First-principles data

According to r²SCAN, the (10$\bar{1}$2) Cr$_{4}$ZnSe$_{3}$S surface in P$\bar{3}$1m has an electron work function of 4.23 eV.
At the HSE06 with r2SCAN's spin-orbit shift level, a Mo$_{0.75}$W$_{0.25}$Se$_{2}$/MoSTe heterobilayer shows a calculated E$_{g}$(MoSTe) of 1.49 eV and a calculated E$_{g}$(Mo$_{0.75}$W$_{0.25}$Se$_{2}$) of 1.78 eV.
According to r2SCAN+rVV10, PbTe (110)/As$_{2}$Te$_{3}$ (001) has an interfacial work of separation of 0.387 J m-2, a minimum interfacial distance of 3.08 Å and an interface dipole of -0.0146 eV.
According to r²SCAN, the (211) Be$_{3}$Ir$_{4}$Si surface in I4/mmm has an electron work function of 4.71 eV.
Experimentally, the interface of GaN with ZnO has a valence band offset of 0.8 eV (GaN's edge is the higher, (0001) face, after Ar+ sputtering, metallic Ga clusters present) and a conduction band offset of 0.6 eV (GaN's edge is the higher, film, sputtered ZnO, XPS/PL/UV-Vis). According to r2SCAN+rVV10 with HSE06 band edges, P63mc ZnO(11-20) on P63mc GaN(11-20), fit 2 has a valence band offset E$_{v}$(ZnO) − E$_{v}$(GaN) of -0.722 eV and a conduction band offset E$_{c}$(ZnO) − E$_{c}$(GaN) of -1.40 eV.
At the r2SCAN+rVV10 level, hexagonal Co (10$\bar{1}$1)/MgWO$_{4}$ (010) shows a minimum interfacial distance of 1.99 Å and an interface dipole of 1.03 eV.
At the r²SCAN level, Mn4Fe10AlB4 in P-4m2 shows a volume of 10.4 Å³/atom.
At the r2SCAN+rVV10 level, Fm-3m RbF(100) on Ia-3 Pr2O3(100) shows an interfacial work of separation of 1.02 J m-2, a minimum interfacial distance of 2.39 Å and an interface dipole of 0.633 eV.
According to HSE06, InMg$_{2}$BiO$_{6}$ in R3 (remark: or more) has a smallest HSE06-calculated vertical energy difference between the electron band and the next band near the CB edge of 3 eV.
According to r²SCAN, La3MnN5 in I4/mcm has a K$_{0}$ of 137 GPa.
At the r2SCAN+rVV10 with HSE06 band edges level, Fm-3m LiCl(100) on P42/mnm MnF2(100) shows a valence band offset E$_{v}$(LiCl) − E$_{v}$(MnF$_{2}$) of -1.07 eV and a conduction band offset E$_{c}$(LiCl) − E$_{c}$(MnF$_{2}$) of 2.00 eV.
According to r2SCAN+rVV10, AlN (10$\bar{1}$0)/HfGeO$_{4}$ (001) has an interfacial work of separation of 1.47 J m-2, a minimum interfacial distance of 1.81 Å and an interface dipole of 0.00934 eV.